According to r²SCAN+rVV10, atomic N adsorbed on β-Si3N4(0001) with 6.0 NH2 and 6.0 NH per nm² (coverage 0.67 per nm², reacted: NH (with H from the surface, on N)) (remark: not checked against measurements; other products may be lower) has an energy of reactive adsorption from the gas phase, negative for exothermic adsorption of -2.68 eV.